{"compound": "SiMe3(OMe) adsorbed on bare α-MoO3(010)", "system": "0.77 intact molecules per nm²", "method": "RPBE-D3//r2SCAN+rVV10", "remark": "not checked against measurements; at best metastable, as a reacted form is lower in r2SCAN+rVV10", "E_ads (negative for stable adsorption) [eV]": -0.34}
{"compound": "InGaZnO4", "space_group": "P2/m, no. 10", "system": "vacancy on the oxygen sublattice adjacent to hydrogen in an interstitial position, cation-ordered model, O sublattice site surrounded by 1 Ga + 3 In at 2.15 Å on average, spin moment 0 μB at charge +3 and 1 μB at charge +2, higher-energy local minimum at charge +2", "method": "DD-r2SCAN", "remark": "one charge is never the lowest (negative U); the pair isn't bound at some charges; an unsure charge correction; from an extrapolated curve; such values missed their lab check", "lattice relaxation energy in charge state +2, starting from the relaxed structure of charge state +3 [eV]": 0.85, "Huang–Rhys factor in charge state +2, starting from the geometry of charge state +3": 34}
{"compound": "the reaction Mo(HN(CH3)2)(NH2)* → Mo(NH2)* + HN(CH3)2* on Mo/N-terminated β-Mo2N(001)", "method": "harmonic transition-state theory on optB88-vdW//rev-vdW-DF2", "remark": "the same calculation in rev-vdW-DF2 missed its lab check on barriers", "200 °C forward rate constant, log10(k/s⁻¹)": 5.6, "300 °C forward rate constant, log10(k/s⁻¹)": 6.8, "400 °C forward rate constant, log10(k/s⁻¹)": 7.7, "log10 of the site-normalized backward rate constant in s⁻¹ at unit coverages, 300 °C": 8.4}
{"compound": "free-standing (110) film of 10 cation layers cut from zinc blende (F-43m) ZnO", "system": "indices in the a, b, c = 4.5, 4.5, 4.5 Å setting, adsorbate-free", "method": "one-shot HSE06 on r2SCAN+rVV10 orbitals and geometries", "remark": "not checked against measurements; the k-mesh can miss a band edge", "E_vac − E_CBM(bulk) averaged over both faces [eV]": 4.79}
{"compound": "the reaction HCOOH* + O* → HCOO* + OH* on W(110)", "method": "r2SCAN+rVV10//rev-vdW-DF2", "remark": "not checked against measurements", "reaction energy with each species adsorbed separately [eV]": 0.17}
{"compound": "fluorinated β-Ga2O3(010), with 11.6 F per nm²", "system": "ligand transfer F* + AlCl(CH3)2 → Cl* + AlF(CH3)2, which hands Cl to a top Ga atom (originally bonded to 3 F and 2 O; already with 2 Cl in place of as many F), 1.37 nm² cell", "method": "transition-state theory on ωB97M-V//r2SCAN+rVV10", "remark": "r2SCAN+rVV10 missed its lab check on barriers; a higher saddle may lie on the way; the products lie above the transition state; the surface is metastable, as it has a lower form", "log10 k (k in s⁻¹) at 150 °C, starting from the adsorbed state": 3.8, "log10 k (k in s⁻¹) at 250 °C, starting from the adsorbed state": 5.3, "log10 k (k in s⁻¹) at 350 °C, starting from the adsorbed state": 6.4}
{"compound": "unsupported 6-cation-layer slab model of the (11-20) surface of α-Al2O3 (corundum, R-3c)", "system": "Miller indices based on a 4.8 × 4.8 × 13.0 Å unit cell, each surface carrying 1 extra O in peroxide form per 36 Å² cell", "method": "r2SCAN+rVV10", "remark": "not checked against measurements; rough", "triplet energy relative to the singlet [eV]": 3.4}
{"compound": "gas-phase reaction BiPh3 + HF → BiPh2F + C6H6", "method": "r2SCAN-D4//PBE0-D3(BJ)", "remark": "not checked against measurements; the barrier from the reactants' complex may be much higher", "enthalpy of activation at 298 K (one step, relative to separated reactants) [kJ/mol]": 47.1}
{"compound": "amorphous In-Ga-Zn-O (In:Ga:Zn = 1:3:6)", "system": "O atom (neighbours Ga at 1.87 Å (which has 4 O), Zn at 2.07 Å (4 O), Zn at 2.07 Å (4 O), In at 2.24 Å (5 O)), pristine structure from quench run 3, 1 eV line broadening, absolute energy scale set by the measured peak of ZnO", "method": "LAK with a full core hole on r2SCAN geometries", "remark": "not checked against measurements; a learned potential made the glass", "O K-edge absorption intensity at the top of peak 1 of 3 (as a cross section) [Mb]": 1.39, "σ_abs at O K-edge peak 2 of 3 [Mb]": 0.66, "O K-edge XANES peak cross-section (peak 3 of 3) [Mb]": 0.55}
{"compound": "the aqueous cleavage of the Si-O bond of Si(OH)3-OSiH3 (a cluster model of SiO2) by HF", "system": "1 further explicit water, etchant at 1 mol/L, associative path", "method": "ωB97M-V/C-PCM//B3LYP-D4", "remark": "this method missed its lab check; the change with temperature is unreliable", "common logarithm of the transition-state theory (TST) rate per bond per second in 1 molar etchant at 80 °C": -0.5}
{"compound": "SiGe:P (F-43m, N_P = 3.7×10²⁰ cm⁻³, 1.56% of Si sites)", "system": "ordered alloy, neutral dopants in a periodic supercell, undoped r2SCAN lattice parameters, without SOC", "method": "TASK on r2SCAN geometries", "remark": "the same calculation in HSE06 missed its lab check", "Fermi level position with respect to the valence band edge (E_F − E_v) [eV]": 1.217, "optical effective mass of the conduction electrons [mₑ]": 0.337, "unscreened plasma frequency [eV]": 1.22}
{"compound": "β-Si3N4(0001) with 6.0 OH and 6.0 NH per nm²", "system": "reaction EtOH → OEt* + H* (by O-H scission, opening one of the surface's Si-N bonds; EtOH = ethanol), 1.50 nm² cell", "method": "HSE06-D3(BJ)//r2SCAN+rVV10", "remark": "r2SCAN+rVV10 missed its lab check on barriers; the slab has a lower form", "activation energy from the adsorbed state [eV]": 2.37, "transition-state energy relative to the separated reactants [eV]": 1.62}
{"compound": "wurtzite GaN", "space_group": "P63mc, no. 186", "system": "interstitial nitrogen, N↑ − N↓ equivalent to 2 μB at q = +1 and 1 μB at q = 0", "method": "HISS + one-dimensional multiphonon theory with HSE06 coupling", "remark": "depends on where the coupling is taken; such values missed their lab check badly, and real capture can be far faster", "σ_p(T = 300 K) for direct multiphonon capture of a hole at a defect of charge 0 [cm²]": 5.1e-20}
{"compound": "gas-phase reaction AlMe2(OiPr) + H2O → AlMe(OH)(OiPr) + CH4", "method": "CCSD(T)//PBE0-D3(BJ)", "remark": "not checked against measurements", "molar enthalpy of reaction, Δ_rH_m, at 298 K [kJ/mol]": -140.3}
{"compound": "amorphous In-Ga-Zn-O (In:Ga:Zn = 1:1:2)", "system": "Ga atom (bonded to 5 O at 1.90 to 2.04 Å), quenched structure 4, no defects", "method": "r2SCAN with semicore states", "remark": "such values missed their lab check; a learned potential made the glass", "⁷¹Ga QCC (C_Q) [MHz]": -12.5}
{"compound": "interstitial O atom in a TaN(001)/amorphous SiO2/TaN(001) structure with 4.0 O/nm² added", "system": "8.3 Å from the outermost electrode plane at interface 1, in a-SiO2, 8.0×10¹³ cm⁻²", "method": "DFT (r2SCAN)", "remark": "one site in one model; the defect moves or rebonds away from this site; includes a wider rearrangement of the stack; a lone defect's would differ; only one void was searched; not checked against measurements", "formation energy with the electron reservoir at the electrode Fermi level and O2 molecules as the atomic reservoir [eV]": -3.13}
{"compound": "Cu", "space_group": "Fm-3m, no. 225", "system": "pair of substitutional Mo and F atoms on the Cu sublattice, 108-site supercell, 4.58 Å apart, on lattice sites 4.37 Å apart, sharing no host neighbours", "method": "DFT (r2SCAN)", "remark": "this method missed its lab check on indium's pairs in Cu and Ag", "E_b (positive if bound) [eV]": 0.072}
{"compound": "solid Ir", "space_group": "Fm-3m", "system": "etch reaction Ir(s) + 2 HCl(g) + 3 CO(g) → IrCl2(CO)3(g) + H2(g)", "method": "rev-vdW-DF2//r2SCAN+rVV10", "remark": "only r2SCAN+rVV10 has a lab check's verdict", "overall ΔE per removed atom [eV]": -1.33}
{"compound": "C6H7O7(1−) (solvent: water)", "system": "singlet, protonated at alcohol O and carboxyl O ×2; ligand, in any protonation state: citrate", "method": "ωB97M-V/SMD//B3LYP-D4 with 12 explicit outer waters", "average net IAO charge on all outer waters combined [e]": -0.15}
{"compound": "two-atom system of uncharged Ni and Sn in free space", "system": "lowest state found, referenced to the free atoms", "method": "scalar-relativistic Hartree-Fock", "remark": "not checked against measurements", "interaction potential at an internuclear distance of 0.3 Å [eV]": 8740.6, "interaction potential at an internuclear distance of 0.35 Å [eV]": 5883.8, "interaction potential at an internuclear distance of 0.4 Å [eV]": 4104.9, "interaction potential at an internuclear distance of 0.45 Å [eV]": 2963.0, "interaction potential at an internuclear distance of 0.5 Å [eV]": 2123.2, "interaction potential at an internuclear distance of 0.6 Å [eV]": 1125.7}
{"compound": "amorphous HfO2 with 6.7 OH per nm²", "system": "reaction O-[C6H11]* + Ru(EtCp)2 → O-Ru(EtCp)* + [C6H11]EtCp (Ru(EtCp)2 = bis(ethylcyclopentadienyl)ruthenium) at a full inhibitor layer of 3-hexyne (bound by hexyne + H* → C6H11*; 2.5 per nm²), 1.19 nm² cell", "method": "HSE06-D3(BJ)//r2SCAN+rVV10", "remark": "not checked against measurements; one patch of a glass that a learned potential made; the separated products may be too high", "reaction energy from the separated reactants to the separated products [eV]": 2.90}
{"compound": "reaction Ti(N(CH3)2)2Cl2* → Ti(CH3NCH2)(N(CH3)2)Cl2* + H* on Al-terminated Al3Ti(110)", "method": "RPBE//rev-vdW-DF2", "transition-state energy relative to the adsorbed reactant [eV]": 1.71, "transition-state energy relative to the gas-phase reactant [eV]": 1.54}
{"compound": "amorphous In-Ga-Zn-O (In:Ga:Zn = 3:1:1)", "system": "O atom (bonded to 3 In at 2.01 to 2.15 Å), quenched structure 4, no defects", "method": "HSE06 on r2SCAN geometries", "remark": "such values missed their lab check; a learned potential made the glass", "nuclear quadrupole coupling constant C_Q of ¹⁷O [MHz]": 5.92}
{"compound": "amorphous SiO2 bearing 2.1 trimethylsiloxy groups and 2.1 OH groups per nm²", "system": "etch step (*O)3Si(OH) + HCl(g) → (*O)2SiCl(OH) + *OH (HCl breaking the Si-O back bond), initial d(Si-O) = 1.61, 1.61, 1.62, 1.65 Å at the reacting Si, 1.65 Å bond broken, cell area 1.45 nm²", "method": "r2SCAN+rVV10", "remark": "this method missed its lab check on barriers; one patch of a glass that a learned potential made; one site of one small amorphous model; the reference surface relaxed to a lower form", "activation barrier relative to the adsorbed reactants [eV]": 1.98, "transition-state energy relative to the separated reactants [eV]": 1.67, "back-reaction barrier [eV]": 0.23, "ΔE‡_overall (maximum of E_j − E_i with state j after state i) [eV]": 1.98}
{"compound": "reaction Rh(CH2CHCHCH2)Cp(g) + 2 HCHO(g) → Rh(s) + 9/2 C2H2(g) + 2 CO(g) + 3 H2(g)", "method": "optB88-vdW//rev-vdW-DF2", "remark": "this method missed its lab check, putting depositions too far uphill", "E_elec(products) − E_elec(reactants) [eV]": 9.77, "Gibbs free energy change at 200 °C for gaseous reactants and products each at 1 bar [eV]": 4.21, "Gibbs free energy change at 300 °C for gaseous reactants and products each at 1 bar [eV]": 3.24, "Gibbs free energy change at 400 °C for gaseous reactants and products each at 1 bar [eV]": 2.26}
{"compound": "the third transition state in the aqueous cleavage of the Si-O bond of Si(OH)3-OSn(OH)3 (a cluster model of a silicate of Sn) by HF with H3O⁺", "system": "3 further explicit waters, etchant at 1 mol/L, its parts already together, associative path; at this point: Si-O breaks", "method": "B3LYP-D4/C-PCM", "Si–O(leaving group) distance [Å]": 2.260, "imaginary-mode frequency ν_i (magnitude) [1/cm]": 143}
{"compound": "amorphous Ga-Zn oxide (Ga:Zn = 1:2)", "system": "Zn atom (bonded to 4 O at 1.90 to 2.15 Å), defect-free, quenched sample 2", "method": "DFT (r2SCAN)", "remark": "such values missed their lab check; a learned potential made the glass", "electric quadrupole interaction constant C_Q(⁶⁷Zn) [MHz]": 27.5, "quadrupolar asymmetry": 0.66}
{"compound": "two-atom system of uncharged Fe and Ir in free space", "system": "lowest state identified, negative values mean the iridium end is negative", "method": "scalar-relativistic r2SCAN", "dipole moment at R = 0.7 Å [D]": -0.90, "dipole moment at R = 0.8 Å [D]": -0.85, "dipole moment at R = 0.9 Å [D]": -0.79, "dipole moment at R = 1 Å [D]": -0.63, "dipole moment at R = 1.1 Å [D]": -0.22, "dipole moment at R = 1.2 Å [D]": -0.08}
{"compound": "hydroxylated monoclinic ZrO2(001) surface (7.5 bridging OH/nm²)", "system": "surface Zr atom (bonded to 6 O; 1.2 Å below the surface's top heavy atom; one of 4 alike)", "method": "HSE06 ΔSCF on r2SCAN+rVV10 geometries", "remark": "its lab check passed, but had no case like this; its calibration, in a metal, may not carry over; less sure for a transition metal in a compound", "Zr 3d5/2 XPS binding energy on the vacuum scale with single-line experimental calibration [eV]": 186.63}
{"compound": "amorphous ternary oxide containing gallium and zinc in a mole ratio of 1 to 1", "system": "O atom (neighbours Ga at 1.84 Å (which has 3 O), Ga at 1.84 Å (4 O), Zn at 1.98 Å (4 O); 2.98 Å from the defect) at an O vacancy (charge +1; the missing O was bonded to 1 Ga and 2 Zn; nearest metals Ga at 1.7 Å, Zn at 2.0 Å, Zn at 2.1 Å, Zn at 2.9 Å and Zn at 3.8 Å)", "method": "HSE06 on r2SCAN geometries", "remark": "a learned potential made the glass; this form is never the stable one in HSE06", "s-projected atomic spin population (PAW sphere) [electrons]": 0.006, "n_p↑ − n_p↓ within the atomic PAW sphere [electrons]": 0.052}
{"compound": "gaseous SI", "system": "name: sulfur monoiodide", "method": "ωB97X-D3(BJ)", "d(S–I) [Å]": 2.288}
{"compound": "clean anatase TiO2(101) surface", "system": "ordered monolayer of the thiol C6H6S (R-SH → RS* + H*, R = phenyl, H* on a surface anion)", "method": "rev-vdW-DF2", "remark": "this kind of calculation missed its lab check; at one density or more, protons moved, so the layer isn't quite the equation's product", "optimal packing density among 2.58, 3.45 and 5.17 (lowest energy per molecule) [molecules/nm²]": 2.58}